Calculated properties

Co2Ge (space group Pnma), -2% biaxial strain in the (010) plane by GGA-PBEsol → mean density of states in a window of roughly ±0.4 eV centred on EF 1.034 states/eV per atom, spin polarization around the Fermi energy -16.21 %, maximum local spin moment 0.535 Bohr magnetons, ⟨σ∥⟩ (tension positive) -7.432 GPa
TaSi5Ge6 (space group C2) by GGA-PBEsol (remark: doubtful) → mean density of states in a window of roughly ±0.4 eV centred on EF 0.291 states/eV per atom
Pt4SSe4Te3 (space group Pm), +1.2% shear strain between [010] and [001] by PBE+D3(BJ) (remark: doubtful) → mean density of states in a window of roughly ±0.4 eV centred on EF 0.311 states/eV per atom
Ni9Fe2Mn (space group P4/mmm) by GGA-PBEsol → mean density of states in a window of roughly ±0.4 eV centred on EF 0.775 states/eV per atom, spin polarization around the Fermi energy -40.70 %, maximum local spin moment 3.570 Bohr magnetons
MnPtSe2 (space group P-3m1), on the lattice of MnPtTe2 by GGA-PBE → mean density of states in a window of roughly ±0.4 eV centred on EF 0.751 states/eV per atom, maximum local spin moment 4.215 Bohr magnetons
Mo2WTaSe8 (space group Cm), +1.5% uniaxial strain along [010] by PBE+D3(BJ) (remark: doubtful) → mean density of states in a window of roughly ±0.4 eV centred on EF 0.271 states/eV per atom
RbTe2Se6 (space group R-3m) by rev-vdW-DF2 → mean density of states in a window of roughly ±0.4 eV centred on EF 0.635 states/eV per atom
Sn3WTe8 (space group P-6m2), on the lattice of WMo3Te8 by rVV10 → mean density of states in a window of roughly ±0.4 eV centred on EF 0.605 states/eV per atom